DFT results

At the HSE level, HfCoGe2 [P4/nmm, no. 129] shows a calculated electronic band gap of 0.00 eV. According to GGA-PBEsol, Si5C3 [P-4m2, no. 115] (at 3 GPa) has a calculated electronic band gap of 0.00 eV. According to GW (G₀W₀@PBE), MgPbSeTe [Pmm2, no. 25] has a calculated electronic band gap of 0.42 eV. At the optPBE-vdW level, Mg2RhCuO6 [R3, no. 146] shows a calculated electronic band gap of 0.00 eV. At the DD-r²SCANH level, YBiO4 [I4_1/amd, no. 141] shows a calculated electronic band gap of 2.83 eV. At the HSE level, Sr3Zn [P4/mmm, no. 123] (+3% biaxial strain in the (001) plane) shows a calculated electronic band gap of 0.00 eV. According to HSE, Sn2HgZn2Te5 [R3m, no. 160] has a calculated electronic band gap of 0.29 eV. At the TPSSh level, Ca4Ti3O10 [I4/mmm, no. 139] (at 20 GPa) shows a calculated electronic band gap of 2.94 eV. At the optB86b-vdW level, W5Rh [P4/mmm, no. 123] (on the lattice of Cr5Rh) shows a calculated electronic band gap of 0.00 eV. According to DSH, MgAsP [C222, no. 21] has a calculated electronic band gap of 1.81 eV. At the r²SCAN+D3(BJ) level, In6TeSe2S3 [P3m1, no. 156] (-1% uniaxial strain along [11-20]) shows a calculated electronic band gap of 0.32 eV. At the GGA-PBEsol level, IrBiSe [P2_13, no. 198] (-1.6% uniaxial strain along [111]) shows a calculated electronic band gap of 0.46 eV. At the HSE level, Zr4Ni5Au3Sn4 [P-43m, no. 215] shows a calculated electronic band gap of 0.00 eV. At the GLLB-SC level, Cd4S3Se [Pm, no. 6] shows a calculated electronic band gap of 1.99 eV. At the HSE06+D3 level, Sb2Ga2SSe5 [Cm] (+1.5% uniaxial strain along [001], other dimensions held) shows a calculated electronic band gap of 0.92 eV. According to LDA, C11H15CuCl2N2O2 [P1, no. 1] has a calculated electronic band gap of 0.55 eV. According to TASK, BeMnTe2 [I-42d, no. 122] (remark: not the ground state) has a calculated electronic band gap of 1.89 eV. At the CAM-B3LYP level, KAuSe [P4/nmm, no. 129] shows a calculated electronic band gap of 3.03 eV. At the r²SCAN level, Ag2O [Pnma] shows a calculated electronic band gap of 0.00 eV. Measurements on Ag2O (Pn-3m) find a band gap of 1.4 eV (direct, approximate). At the r²SCAN level, Sr2In6Si [P-3m1, no. 164] shows a calculated electronic band gap of 0.00 eV. At the GGA-PBEsol level, FeCo3 [Pm-3m, no. 221] (on the lattice of TiCo3) shows a calculated electronic band gap of 0.00 eV. According to rev-vdW-DF2, Ag3Pd5 [C2/m, no. 12] (C2/m order with 46% unlike pairs) has a calculated electronic band gap of 0.00 eV. According to r²SCAN+D4, C6H8N10O10 [P-1] has a calculated electronic band gap of 2.70 eV. At the PBEsol+SOC level, AlB2-type TaB2 [P6/mmm] (+1.5% biaxial strain in the (10-10) plane) shows a calculated electronic band gap of 0.00 eV. As measured, unstrained TaB2 (P6/mmm) has a band gap of 0 eV (metallic, no gap).